Simulation summary

* CaPtAs (Pmc21), Hf_Ca (next to 4 As and 6 Pt), 1 out of 8: DFT-r2SCAN computed ε(lowest unoccupied) − ε(highest occupied) 0.000 eV
* K2CdSn (Cmcm), In_Cd, 1 out of 8: r²SCAN+D3(BJ) computed ε(lowest unoccupied) − ε(highest occupied) 0.000 eV
* La5Ru3Ga2 (I213), Al substituting for Ga, 1 in 8: DFT-HSE06 computed ε(lowest unoccupied) − ε(highest occupied) 0.000 eV
* WMo3S6Te2 (P-6m2), Mo_i^×, simulation box of 36 atoms: r²SCANh (remark: doubtful) computed ε(lowest unoccupied) − ε(highest occupied) 0.073 eV
* ZrTiI4, V_I^× (site 2 of 4) in a sheet, simulation box of 36 atoms: DFT-PBEsol computed ε(lowest unoccupied) − ε(highest occupied) 0.158 eV
* SnGe2Si7 (Imm2), Ga_Si (site 4 of 7), 1 out of 35: DFT-PBEsol computed ε(lowest unoccupied) − ε(highest occupied) 0.000 eV
* GeCu2O4 (C2/c), Cr_Ge, 1 out of 4: HSE03 computed ε(lowest unoccupied) − ε(highest occupied) 2.381 eV, total magnetic moment per cell 2 μB, maximum site-projected spin moment 1.646 μB
* Cd2HgZnTe4 (Pmm2), I substituting for Te (next to 2 Cd, 1 Hg and 1 Zn), 1 in 16: DFT (LDA) computed ε(lowest unoccupied) − ε(highest occupied) 0.000 eV, computed width of the largest electronic gap close to E_F 0.340 eV
* KBPO4F (Cc), neutral P vacancy, 48-atom cell: GW (G₀W₀@r²SCAN) computed ε(lowest unoccupied) − ε(highest occupied) 4.265 eV
* Mo3Re2S7Te3 (Cm), V_S^× (site 4 of 7), simulation box of 30 atoms: rev-vdW-DF2 computed ε(lowest unoccupied) − ε(highest occupied) 0.000 eV
* In7GaP6Sb2 (Cm), V_In^× (site 2 of 5), simulation box of 32 atoms: r²SCAN+SOC computed ε(lowest unoccupied) − ε(highest occupied) 0.000 eV
* Mg7NiO8 (P4/mmm), neutral Mg vacancy (site 1 of 4), 32-atom cell: HISS computed ε(lowest unoccupied) − ε(highest occupied) 0.138 eV, total magnetic moment per cell 2 μB, maximum site-projected spin moment 1.339 μB
* 9R-BaSiO3, Ni_Si (site 1 of 2), 8.33% Ni doping: DFT-PBEsol computed ε(lowest unoccupied) − ε(highest occupied) 1.372 eV
* LuWO4Cl (P-1), Lu_i^×, simulation box of 28 atoms: DFT-HSE06 computed ε(lowest unoccupied) − ε(highest occupied) 0.000 eV, maximum site-projected spin moment 0.708 μB
* Li4NpO5 (I4/m), V_Li^×, simulation box of 30 atoms: B1WC computed ε(lowest unoccupied) − ε(highest occupied) 1.665 eV, total magnetic moment per cell 2 μB, maximum site-projected spin moment 1.180 μB
* Ga4AlAsSb4 (Imm2), Al_Sb^× (site 1 of 4), simulation box of 30 atoms: DFT (LDA) computed ε(lowest unoccupied) − ε(highest occupied) 0.000 eV
* Sb4Te2Se (C2/m): r²SCAN+D4 computed ε(lowest unoccupied) − ε(highest occupied) 0.000 eV
* In4N2PAs (P-42m): DFT-HSE06 computed ε(lowest unoccupied) − ε(highest occupied) 0.056 eV
* RbTlO (C2/m), V_O^×, simulation box of 36 atoms: RS-DDH computed ε(lowest unoccupied) − ε(highest occupied) 1.546 eV
* Sn3Ge5Se3Te5 (Pm), Sb substituting for Sn (site 3 of 3), 1 in 6: optB88-vdW computed ε(lowest unoccupied) − ε(highest occupied) 0.000 eV
* tetragonal TlInTe2 (I4/mcm), Sn_In, 25% Sn doping: DFT-r2SCAN computed ε(lowest unoccupied) − ε(highest occupied) 0.000 eV
* SnGeSi (I-4m2), neutral Ge vacancy, 30-atom cell: DFT-HSE06 computed ε(lowest unoccupied) − ε(highest occupied) 0.000 eV
* spinel Ni2GeO4, Fe_Ge, 1 out of 4: DFT-PBEsol computed ε(lowest unoccupied) − ε(highest occupied) 0.000 eV
* As2Se3 (C2/m), Ti substituting for As (6-fold site), 4.17% Ti: DFT-HSE06 (remark: doubtful: a missing or small moment may come from starting with too little spin, or none) computed ε(lowest unoccupied) − ε(highest occupied) 0.000 eV
* Sn4GeTe5 (C2/m): DFT-PBEsol computed ε(lowest unoccupied) − ε(highest occupied) 0.000 eV
* Pb8S5Se3 (Pmm2), V_Se^× (site 1 of 3), simulation box of 32 atoms: DFT-PBEsol computed ε(lowest unoccupied) − ε(highest occupied) 0.000 eV
* rock-salt SnSe (Fm-3m): TASK computed ε(lowest unoccupied) − ε(highest occupied) 0.041 eV
* Pb4AsSbBr2 (P2/m), I_Br (site 2 of 2), 1 out of 8: DFT-HSE06 computed ε(lowest unoccupied) − ε(highest occupied) 0.000 eV
* In2Ga3As4Sb (I-4m2): SOGGA11 computed ε(lowest unoccupied) − ε(highest occupied) 0.033 eV
* Ga6P2As3Sb (Pmm2), As_i^×, simulation box of 24 atoms: DFT-HSE06 computed ε(lowest unoccupied) − ε(highest occupied) 0.000 eV
* La5Y3S8 (R-3m), Sr substituting for La (site 1 of 3), 1 in 10: DFT-r2SCAN computed ε(lowest unoccupied) − ε(highest occupied) 0.000 eV
* Ga4N3As (Pm), Ga_As^×, simulation box of 32 atoms: vdW-DF3-opt1 computed ε(lowest unoccupied) − ε(highest occupied) 0.150 eV